First-principles data

amorphous phase of InGaZnO₄ (270 K/ps quench), O atom (bonded to 3 Ga at 1.89 to 2.03 Å), defect-free, quenched sample 1 by LAK on r²SCAN geometries (remark: such values missed their lab check; a learned potential made the glass) -> ¹⁷O QCC (C_Q) -4.00 MHz